Calculated properties

We ran r²SCAN+rVV10 with HSE06 band edges on lanthanum incorporated on the barium sublattice (La_Ba) in BaSb2Se4 (P21/c, monoclinic) (4e (0.34, 0.7, 0.9)) (remark: further charges may be stable) and found that its number of unpaired electrons (q = +1) is 0.00 and its number of unpaired electrons (q = 0) is 1.

When chlorine incorporated on the oxygen sublattice (Cl_O) in Au2(SeO3)2(SeO4) (Cmc21, orthorhombic) (Wyckoff site 4a, x = 0, y = 0.29, z = 0.81) is calculated with r²SCAN+rVV10 with HSE06 band edges, the number of unpaired electrons (q = +1) is 0.00, the number of unpaired electrons (q = 0) is 1 and the number of unpaired electrons (q = -1) is 0.00.

When arsenic incorporated on the selenium sublattice (As_Se) in yttrium sesquiselenide (Y2Se3) (Fddd, orthorhombic) (Wyckoff site 32h, x = 0.12, y = 0.37, z = 0.21) is calculated with r²SCAN+rVV10 with HSE06 band edges, the number of unpaired electrons (q = +3) is 0.00, the number of unpaired electrons (q = 0) is 1 and the number of unpaired electrons (q = -1) is 0.00.

We ran r²SCAN with HSE06 band edges on a germanium-on-cadmium antisite defect (Ge_Cd) in BeCdGe2P4 (I-4, tetragonal) (remark: further charges may be stable) and found that its number of unpaired electrons (q = +2) is 0.00, its number of unpaired electrons (q = +1) is 1 and its number of unpaired electrons (q = 0) is 0.00.

We ran r²SCAN with HSE06 band edges on fluorine incorporated on the oxygen sublattice (F_O) in gallium vanadate (GaVO4) (C2/m, monoclinic) (Wyckoff position 4i (0.37, 0, 0.3)) (remark: further charges may be stable) and found that its number of unpaired electrons (q = +1) is 0.00 and its number of unpaired electrons (q = 0) is 1.

We ran r²SCAN+rVV10 with HSE06 band edges on chromium incorporated on the indium sublattice (Cr_In) in CdInPSe (R3m, rhombohedral) (remark: further charges may be stable) and found that its number of unpaired electrons (q = +1) is 2, its number of unpaired electrons (q = 0) is 3 and its number of unpaired electrons (q = -1) is 4.

We ran r²SCAN+rVV10 with HSE06 band edges on lithium incorporated on the cadmium sublattice (Li_Cd) in ordered Mg0.4Cd0.6Se (I-4m2, tetragonal) (4e (0, 0, 0.2)) (remark: further charges may be stable) and found that its number of unpaired electrons (q = 0) is 1 and its number of unpaired electrons (q = -1) is 0.00.

We ran r²SCAN with HSE06 band edges on antimony incorporated on the tin sublattice (Sb_Sn) in Li2CdSnS4 (Pmn21, orthorhombic) and found that its number of unpaired electrons (q = +1) is 0.00, its number of unpaired electrons (q = 0) is 1 and its number of unpaired electrons (q = -1) is 0.00.

When aluminum incorporated on the silicon sublattice (Al_Si) in y-yttrium pyrosilicate (2e (0.15, 0.25, 0.57)) is calculated with r²SCAN with HSE06 band edges (remark: further charges may be stable), the number of unpaired electrons (q = 0) is 1 and the number of unpaired electrons (q = -1) is 0.00.

When sodium incorporated on the barium sublattice (Na_Ba) in rock-salt barium sulphide is calculated with r²SCAN+rVV10 with HSE06 band edges, the number of unpaired electrons (q = +1) is 0.00, the number of unpaired electrons (q = 0) is 1 and the number of unpaired electrons (q = -1) is 0.00.

We ran r²SCAN with HSE06 band edges on the gallium vacancy (V_Ga) in Na8Ga2O7 (P21/c, monoclinic) (4e (0.19, 0.72, 0.15)) (remark: further charges may be stable) and found that its number of unpaired electrons (q = +2) is 1, its number of unpaired electrons (q = +1) is 0.00, its number of unpaired electrons (q = 0) is 1, its number of unpaired electrons (q = -1) is 0.00, its number of unpaired electrons (q = -2) is 1 and its number of unpaired electrons (q = -3) is 0.00.

We ran r²SCAN with HSE06 band edges on silicon incorporated on the boron sublattice (Si_B) in Tb3WO6(BO3) (P63, hexagonal) and found that its number of unpaired electrons (q = +1) is 0.00, its number of unpaired electrons (q = 0) is 1 and its number of unpaired electrons (q = -1) is 0.00.

When interstitial Bi in Bi2Te2O5(TeO3)2 (P21/c) is calculated with r²SCAN with HSE06 band edges (remark: further charges may be stable), the number of unpaired electrons (q = +5) is 0.00, the number of unpaired electrons (q = +4) is 1, the number of unpaired electrons (q = +3) is 0.00, the number of unpaired electrons (q = +1) is 0.00, the number of unpaired electrons (q = -1) is 0.00 and the number of unpaired electrons (q = -2) is 1.

When S vacancy in MgS (F-43m) is calculated with r²SCAN with HSE06 band edges, the number of unpaired electrons (q = +2) is 0.00, the number of unpaired electrons (q = +1) is 1 and the number of unpaired electrons (q = 0) is 0.00.

We ran r²SCAN with HSE06 band edges on Zr on Sr's site in SrZrO3 (Pnma) (remark: further charges may be stable) and found that its number of unpaired electrons (q = +2) is 0.00 and its number of unpaired electrons (q = +1) is 1.

When aluminum incorporated on the germanium sublattice (Al_Ge) in TlLaGeSe4 (Pbca, orthorhombic) is calculated with r²SCAN+rVV10 with HSE06 band edges, the number of unpaired electrons (q = +1) is 0.00, the number of unpaired electrons (q = 0) is 1 and the number of unpaired electrons (q = -1) is 0.00.

We ran r²SCAN with HSE06 band edges on aluminum incorporated on the silicon sublattice (Al_Si) in 4H-silicon carbide (2b position, fractional coordinates 1/3, 2/3, 0.25) (remark: further charges may be stable) and found that its number of unpaired electrons (q = 0) is 1 and its number of unpaired electrons (q = -1) is 0.00.

When the chlorine vacancy (V_Cl) in TaI2Cl2 (Immm, orthorhombic) is calculated with r²SCAN+rVV10 with HSE06 band edges, the number of unpaired electrons (q = +1) is 0.00 and the number of unpaired electrons (q = 0) is 1.

When O on F's site in Sr5V3O12F (P63/m) is calculated with r²SCAN with HSE06 band edges (remark: further charges may be stable), the number of unpaired electrons (q = +1) is 0.00, the number of unpaired electrons (q = 0) is 1 and the number of unpaired electrons (q = -1) is 0.00.

We ran r²SCAN with HSE06 band edges on a nitrogen-on-aluminum antisite defect (N_Al) in Al7BN8 (Cm, monoclinic) (4b position, fractional coordinates 0.26, 0.25, 0.51) (remark: further charges may be stable) and found that its number of unpaired electrons (q = +2) is 0.00, its number of unpaired electrons (q = +1) is 1, its number of unpaired electrons (q = 0) is 0.00, its number of unpaired electrons (q = -1) is 1 and its number of unpaired electrons (q = -2) is 0.00.

We ran r²SCAN with HSE06 band edges on vanadium incorporated on the aluminum sublattice in Al4SnO7 (Pmn21, orthorhombic) (4b position, fractional coordinates 0.24, 0.67, 0.01) and found that its number of unpaired electrons (q = +2) is 0.00, its number of unpaired electrons (q = +1) is 1, its number of unpaired electrons (q = 0) is 2, its number of unpaired electrons (q = -1) is 3 and its number of unpaired electrons (q = -2) is 4.

When aluminum incorporated on the tin sublattice (Al_Sn) in Ag2CdSnS4 (Pc, monoclinic) is calculated with r²SCAN+rVV10 with HSE06 band edges (remark: further charges may be stable), the number of unpaired electrons (q = 0) is 1 and the number of unpaired electrons (q = -1) is 0.00.

When the sulfur vacancy (V_S) in ordered Mg0.25Zn0.75S (P-43m, cubic) is calculated with r²SCAN with HSE06 band edges, the number of unpaired electrons (q = +2) is 0.00, the number of unpaired electrons (q = 0) is 0.00, the number of unpaired electrons (q = -1) is 1 and the number of unpaired electrons (q = -2) is 0.00.

We ran r²SCAN with HSE06 band edges on tin incorporated on the antimony sublattice (Sn_Sb) in Na2Sb4O7 (C2/c, monoclinic) (crystallographic site 8f, atomic coordinates (0.14, 0.25, 0.68)) and found that its number of unpaired electrons (q = +1) is 0.00, its number of unpaired electrons (q = 0) is 1 and its number of unpaired electrons (q = -1) is 0.00.

When Mg on Na's site in Na2BeSiO4 (P21/c) (site 4e at 0.0 0.21 0.11) is calculated with r²SCAN with HSE06 band edges (remark: further charges may be stable), the number of unpaired electrons (q = +1) is 0.00 and the number of unpaired electrons (q = 0) is 1.

When O vacancy in CaSnO3 (R-3) is calculated with r²SCAN with HSE06 band edges (remark: further charges may be stable), the number of unpaired electrons (q = +2) is 0.00, the number of unpaired electrons (q = +1) is 1 and the number of unpaired electrons (q = 0) is 0.00.

We ran r²SCAN+rVV10 with HSE06 band edges on a fluorine-on-oxygen antisite defect (F_O) in niobium oxytrifluoride (NbOF3) (Cmcm, orthorhombic) (remark: further charges may be stable; Its formation energy is below zero at every Fermi level, so either the crystal takes up this defect in bulk, or a competing phase that would limit it isn't listed) and found that its number of unpaired electrons (q = +1) is 0.00 and its number of unpaired electrons (q = 0) is 1.

We ran r²SCAN with HSE06 band edges on magnesium incorporated on the yttrium sublattice (Mg_Y) in CaY2O4 (Cmcm, orthorhombic) and found that its number of unpaired electrons (q = +2) is 1, its number of unpaired electrons (q = +1) is 0.00, its number of unpaired electrons (q = 0) is 1 and its number of unpaired electrons (q = -1) is 0.00.

We ran r²SCAN+rVV10 with HSE06 band edges on tellurium incorporated on the arsenic sublattice (Te_As) in Ca4As3 (Pbam, orthorhombic) (4g site at (0.14, 0.86, 0)) (remark: further charges may be stable) and found that its number of unpaired electrons (q = +1) is 0.00 and its number of unpaired electrons (q = 0) is 1.

When the selenium vacancy (V_Se) in ordered In0.25Ga0.75Se (P63mc, hexagonal) (2b position, fractional coordinates 1/3, 2/3, 0.46) is calculated with r²SCAN+rVV10 with HSE06 band edges (remark: further charges may be stable), the number of unpaired electrons (q = 0) is 0.00 and the number of unpaired electrons (q = -1) is 1.

When nitrogen incorporated on the sulfur sublattice (N_S) in AgZnPS4 (Pna21, orthorhombic) (Wyckoff site 4a, x = 0.11, y = 0.75, z = 0.33) is calculated with r²SCAN with HSE06 band edges (remark: further charges may be stable), the number of unpaired electrons (q = 0) is 1 and the number of unpaired electrons (q = -1) is 0.00.

When the sulfur vacancy (V_S) in 3R-tungsten disulphide (Wyckoff site 3a, x = 0, y = 0, z = 0.42) is calculated with r²SCAN+rVV10 with HSE06 band edges, the number of unpaired electrons (q = 0) is 0.00 and the number of unpaired electrons (q = -1) is 1.